{"compound": "Sr2Pt2Cd", "space_group": "Immm", "method": "PET-OMat-S (machine-learned potential)", "energy of formation [eV/atom]": -0.75}
{"compound": "Ba2GeO6Zr", "space_group": "No. 225", "method": "GGA-PBEsol", "shear modulus (Hill average) [GPa]": 103.2, "Young's modulus (Hill average) [GPa]": 257.9, "Poisson's ratio (Hill average)": 0.250, "longitudinal speed of sound in a polycrystal [km/s]": 6.749, "transverse speed of sound in a polycrystal [km/s]": 3.898}
{"compound": "Hf3RuIn2", "space_group": "P4/mmm", "method": "PET-OMAD-S (machine-learned potential)", "bulk modulus [GPa]": 112}
{"compound": "MgLa2GeO6", "space_group": "R-3", "system": "at 20 GPa", "method": "evGW0@r2SCAN", "calculated band gap [eV]": 7.04}
{"compound": "LaSnC", "space_group": "P4/nmm", "method": "GGA-PBEsol", "energy of formation [eV/atom]": 0.32}
{"compound": "Au3In", "space_group": "No. 59", "system": "(001)-plane biaxial strain: -1.5%", "method": "HSE", "calculated band gap [eV]": 0.00}
{"compound": "Ga2Al4P3Sb3", "space_group": "P-4m2", "method": "r2SCAN+D4", "energy of formation [eV/atom]": -0.36}
{"compound": "HfP3Y2", "space_group": "No. 139", "method": "GGA-PBEsol", "remark": "doubtful: it relaxed to a cell whose proportions differ from the given one's by over 8%", "volume [Å³/atom]": 20.2}
{"compound": "Na2LiTlCl6", "space_group": "Fm-3m", "method": "HSEsol+SOC", "calculated band gap [eV]": 2.85}
{"compound": "S2V3", "space_group": "No. 139", "method": "rev-vdW-DF2", "energy of formation [eV/atom]": -0.84}
{"compound": "MoNbV4", "space_group": "No. 216", "method": "GGA-PBEsol", "phonon-limited resistivity at 300 K [μΩ cm]": 18.3}
{"compound": "Nb4B2SnTe", "space_group": "P-6m2", "system": "+1.2% uniaxial strain along [11-20]", "method": "GGA-PBEsol", "lowest optical phonon at the zone centre (negative if imaginary) [cm⁻¹]": 89.30}
{"compound": "AlGaS3", "space_group": "No. 9", "method": "PET-OMat-S+D3(BJ) (machine-learned potential)", "energy of formation [eV/atom]": -0.96}
{"compound": "AgCu2Ni", "space_group": "No. 10", "method": "DFT-LDA", "remark": "doubtful: it includes the strain energy of another functional's geometry", "energy of mixing from NiCu3 and NiAg3 in the R-3m structure [meV/atom]": 101.7}
{"compound": "Au2GaSb", "space_group": "No. 166", "method": "PET-OMAD-S (machine-learned potential)", "remark": "doubtful: it relaxed to a cell whose proportions differ from the given one's by over 8%", "shear modulus (Hill average) [GPa]": 22.22, "Young's modulus (Hill average) [GPa]": 62.13, "elastic constant C11 [GPa]": 149.4, "elastic constant C12 [GPa]": 88.92, "elastic constant C13 [GPa]": 89.43, "elastic constant C33 [GPa]": 104.0}
{"compound": "MgSe2Zn", "space_group": "No. 31", "method": "DFT-LDA", "volume [Å³/atom]": 24.2}